DFT results

Compound  Symmetry  Case  Method  Remark  ΔEf [eV per atom]
Sn2Si3  Imm2  -  LDA  -  0.1
TaMo3Se8  Imm2  -  r²SCAN+rVV10  doubtful: it includes the strain energy of another functional's geometry  -0.8
In3PAs2  C2  ordered, space group C2, 50% unlike pairs  r²SCAN  -  -0.4
SnC  P6_3mc  initialized in form 2 of P63mc  PET-MAD-S 1.6 (machine-learned potential)  -  0.7